Calculated properties

With optB86b-vdW on r2SCAN geometries, we obtain for vacancy-assisted Fe migration in ScAl (space group Pm-3m) (substitutional on the Sc site, paired with a Sc vacancy, chemical potentials limited by the elemental phases or spontaneous vacancy formation, competing compounds neglected) (remark: the same calculation in r2SCAN missed its lab check; may not be converged with the cell's size; diffusion in real samples may be far faster) an Ea for diffusion, equilibrium cv, Sc-rich of 2.39 eV and an Ea for diffusion, equilibrium cv, Al-rich of 1.43 eV. Calculations on gaseous RuH(iPr-amd)(CO)2 (name: dicarbonyl(N,N'-diisopropylacetamidinato)hydridoruthenium) with G0W0@ωB97X-D3(BJ)//ωB97X-D3(BJ) (remark: not checked against measurements) yield a binding energy of occupied level 1 counted down from the HOMO, degenerate levels counted once of 7.5 eV, a binding energy of occupied level 2 counted down from the HOMO, degenerate levels counted once of 8.6 eV, a binding energy of occupied level 3 counted down from the HOMO, degenerate levels counted once of 9.2 eV, a binding energy of occupied level 4 counted down from the HOMO, degenerate levels counted once of 10.1 eV, a binding energy of occupied level 5 counted down from the HOMO, degenerate levels counted once of 10.7 eV and a binding energy of occupied level 6 counted down from the HOMO, degenerate levels counted once of 11.5 eV. Calculations on a (V_O + 2H) defect near the interface of amorphous Al2O3 with a WSe2 monolayer (1.7 Å into the a-Al2O3 from interface 1) with HSE06+D3(BJ) (remark: one site in one model; not checked against measurements) yield a binding energy (positive if bound) relative to 2 separate atoms of interstitial H 4.8 Å into the amorphous Al2O3 (Fermi level at mid-gap of monolayer WSe2) of 0.62 eV and a binding energy (positive if bound) relative to 2 separate atoms of interstitial H 4.8 Å into the amorphous Al2O3 (Fermi level at the CBM of monolayer WSe2) of 1.60 eV. Calculations on the reaction HCl(g) → HCl(surface, split or whole) on hydroxyl-terminated monoclinic ZrO2(001) with 7.5 bridging OH/nm², loaded with 3.7 HCl/nm² (cell area 1.07 nm²) with RPBE//r2SCAN+rVV10 (remark: not checked against measurements) yield a mean reaction energy between zero coverage and this coverage of -0.61 eV and a ΔEr averaged over the coverage interval starting at 1.9 nm⁻² and ending at this coverage of -0.56 eV. With HSE06, we obtain for a near-interface V_O–H defect in the a-Al2O3/β-Ga2O3(-201) stack (5.0 Å into the a-Al2O3 from interface 1) (remark: one site in one model; a lower structure may be missing; not checked against measurements) a binding energy (positive if bound) relative to a free H atom (Fermi level at the CBM of β-Ga2O3) of 2.95 eV. With r2SCAN with a full core hole, we obtain for an O atom (neighbours Ga at 1.86 Å (which has 4 O), Ga at 1.90 Å (5 O), In at 2.07 Å (5 O); 3.8 Å from the defect) at an O vacancy (charge 0; the missing O was bonded to 1 In and 2 Ga; nearest metals Ga at 1.7 Å, In at 1.8 Å, Ga at 2.4 Å, Ga at 3.4 Å and Ga at 3.4 Å) in non-crystalline In-Ga oxide of metal composition In:Ga = 1:2 (1 eV broadening, energies calibrated against the measured ZnO peak) (remark: such values missed their lab check; a learned potential made the glass; it may ionize in a larger cell) an O K-edge absorption onset at a cross section of 0.25 Mb of 532.68 eV, an O K-edge XAS centroid (528–548 eV) of 538.88 eV and an O K-edge NEXAFS peak energy (sole peak) of 536.4 eV. Calculations on the reaction Al(CH3)2Cl* → Al(CH3)2* + Cl* on Al-terminated γ-TiAl(110) precovered with 3.7 CH3CH(CH3)O per nm² (A = 1.37 nm²) with optB88-vdW//rev-vdW-DF2 (remark: the same calculation in rev-vdW-DF2 missed its lab check on clean surfaces' barriers; the layer rearranges into a higher form than its reference, and a lower one may exist; the search may have missed a lower arrangement of the layer; any barrier to entering the layer is left out; no saddle, as the path falls straight to the products) yield an energy of the highest point on the proposed path relative to the gas-phase reactant of -0.40 eV. With r²SCAN, we obtain for layered hexagonal (held flat) AlN with Mg on 8.33% of the cation sites and Zr on 8.33% of the cation sites (clamped to the wurtzite phase's (0001) plane at -2% biaxial strain, one quasi-random Al40Mg4Zr4N48 cell) (remark: not checked against measurements) a unit-cell dimension a of 3.114 Å and a lattice parameter c of 4.651 Å. Calculations on the gas-phase dissociative ionization e⁻ + WCp(NO) → WCp + NO⁺ + 2 e⁻ with CCSD(T)//ωB97X-D3(BJ) (remark: not checked against measurements; some of this molecule's thresholds have a large triples correction; a ground state's spin is unsure; a structure keeps a stray imaginary mode) yield an Eth (thermochemical, 0 K) of 13.02 eV. Calculations on cubic SrTiO3 (Pm-3m) containing 6.2×10²⁰ cm⁻³ substitutional Ce on Ti sites (3.7% site fraction) (periodic dopants in charge state q = 0, undoped lattice parameters from r2SCAN, w/o SOC) with r²SCAN (remark: not checked against measurements; forms that distort the whole host were lower) yield a conduction electron group velocity as a fraction of the undoped band's at the filling level for one electron per dopant atom, corrected for folding by the dopant superlattice of 1.01, a fraction of spectral weight remaining in the unfolded conduction band at the one-electron-per-dopant filling level of 75 %, a Ce-derived fraction of the conduction band (CB) at the nominal Fermi level for one electron per impurity of 0.2 % and a fraction of the conduction band on the replaced host atom prior to doping, at the filling level for one electron per dopant of 3.6 %. Calculations on the reaction Si2H6* → 2 SiH3* on Si-terminated tetragonal MoSi2(112) precovered with 4.0 N(CH3)2 per nm² (A = 1.24 nm²) with harmonic transition-state theory on RPBE//rev-vdW-DF2 (remark: the barrier may be too high, as the path starts above the reactants' lowest state; the reactant is unbound in this method, so this means little) yield a 200 °C forward rate constant, log10(k/s⁻¹) of -15.9, a 300 °C forward rate constant, log10(k/s⁻¹) of -11.3 and a 400 °C forward rate constant, log10(k/s⁻¹) of -8.0. Calculations on the intermediate in the aqueous cleavage of the Si-Cl bond of Si(SiH3)3-Cl (a cluster model of silicon after a halogen's etch) by water (4 further explicit waters, in pure water, associative path; at this point: adduct) with B3LYP-D4/C-PCM yield a distance between the central Si and the leaving Cl of 2.630 Å, a d(Si–O) of the new bond of 1.864 Å and an angle θ between the newly formed bond and the bond to the leaving group (LG) of 178 °. Calculations on an ordered alloy formed by replacing 1 out of every 8 Ga atoms with Al in GaN (space group P6_3mc) (WZ structure, P3m1 Ga7AlN8 cell, charge state q = 0, tension ∥ [0001], other σij = 0) with HSE06 on r2SCAN geometries (remark: not checked against measurements; earlier instabilities weren't tested) yield an estimated ideal tensile strength σ_ideal at the r2SCAN peak-stress strain of 35.7 GPa. Calculations on N2H4 on acac-precovered Rh(211) (1.7 acac/nm²) (1.78 nm² cell, acac: acetylacetonate) with rev-vdW-DF2 (remark: this method missed its lab check on clean surfaces) yield an Ead (negative = bound) of -1.85 eV. With HSE06-D3(BJ)//r2SCAN+rVV10, we obtain for the reaction Ti* + 4 F* + 2 H(Me2amd)(g) → Ti vacancy + TiF2(Me2amd)2(g) + 2 HF(g) (Me2amd = N,N'-dimethylacetamidinate) at a top Ti atom (originally bonded to 4 O and 2 F) on fluorinated anatase TiO2(101), with 10.3 F per nm² (1.16 nm² cell) (remark: r2SCAN+rVV10 missed its lab check on which materials etch) a ΔE_rxn per atom removed (overall reaction) of 4.51 eV. With B2GP-PLYP-D3(BJ)//ωB97X-D3(BJ), we obtain for gaseous Zr(tBu)(OMe)3 (name: (tert-butyl)trimethoxozirconium) (remark: not checked against measurements; the ion is at best metastable) an adiabatic electron affinity EA_ad of -0.45 eV and an anion vertical detachment energy of 0.57 eV. With HSE06-D3(BJ)//r2SCAN+rVV10, we obtain for the etch step *Ga + *OH + HCl(g) + H2O(g) → *Ga-Cl + H2O(g) + H2O(g) (HCl turning OH into H2O, with H2O as the proton's relay) on GaAs(110) with one OH on each top Ga and one H on each top As (cell area 1.35 nm²) (remark: not checked against measurements; a higher saddle may lie on the way; a lower path may exist; the saddle covers only a later part of the step; the saddle covers only part of the step; the saddle may be that of another motion; the surface is metastable, as it has a lower form) an ETS − E_products(ads) of 0.48 eV. Calculations on an O atom (bonded to 1 In and 2 Ga; 3.83 Å from the defect) at interstitial H (charge -1; as H on metal; nearest metals In at 1.8 Å, Ga at 2.9 Å, Ga at 3.0 Å, Ga at 3.2 Å and Ga at 3.3 Å) in amorphous In-Ga oxide (In:Ga = 1:1) with r²SCAN (remark: such values missed their lab check; a learned potential made the glass; usually not the lowest form at this charge) yield a ¹⁷O C_Q of 5.58 MHz and a quadrupolar asymmetry of 0.21. Calculations on an ordered monolayer of the carboxylic acid C7HF5O2 (R-COOH → RCOO* + H*, R = pentafluorophenyl, H* on a surface anion) on (001) face of bare monoclinic WO3 (3.69 molecules/nm², 2 per cell) with rev-vdW-DF2 (remark: protons moved, so the layer isn't quite the equation's product) yield an average number of bonds formed with the substrate of 1 per molecule and a mean bond length between adsorbate O and surface W of 2.31 Å. With r2SCAN-D4//ωB97X-D3(BJ), we obtain for the gas-phase dissociative ionization e⁻ + BBr3(NHMe2) → BBr3 + HNMe2⁺ + 2 e⁻ (remark: not checked against measurements) an Eth (thermochemical, 0 K) of 9.31 eV. With HSE06 + transition-state theory with a kT/h prefactor, we obtain for a Si dangling bond (backed by two Si and one Ge) near the interface of SiO2 on Si0.5Ge0.5(001) strained to Si (0.8 Å into the Si0.5Ge0.5 from interface 2, total charge +1, reaction: Si-H + H on an anion → bare Si + H2) (remark: one path at one site in one model; the H2 is bound to the site; this method missed its lab check) a log10 of the backward rate constant in s⁻¹, including ZPE correction, at 125 °C of 9.3 and a log10 of the backward rate constant in s⁻¹, including ZPE correction, at 400 °C of 11.0. With rev-vdW-DF2, we obtain for the band of the antisymmetric Si-C stretch of CH3 bonded to Si (mixed with the rock of CH3 bonded to Si; 2 modes per cell) at the reacting site after the step O-H* + SiMe3(NMe2) → O-SiMe3* + HNMe2 on TiN(111) with 1 ML O in the next-layer N positions and H on one third of the O (simulation cell of 0.9 nm²) (remark: not checked against measurements; an idealized termination; the product may have lower forms) an integrated IR absorption intensity per cell, polarised along the surface normal of 0.0 km/mol. With rev-vdW-DF2, we obtain for CH3CHI adsorbed on (CH3)3CN-precovered Mo(110) with 2.9 (CH3)3CN per nm² (A = 1.75 nm²) a net Bader charge of the adsorbate of -0.43 e, a ΔΦ (after minus before adsorption) of 0.16 eV and a highest harmonic vibrational frequency of the adsorbate of 2987 cm-1. Calculations on Mn migration by the interstitial mechanism in Nb4N3 (space group I4/mmm) with PBEsol on r2SCAN geometries (remark: not checked against measurements; a lower path may be missing) yield an activation energy for migration in three dimensions of 2.58 eV and a highest saddle-point energy along the Mn diffusion path relative to bulk Mn of 6.47 eV.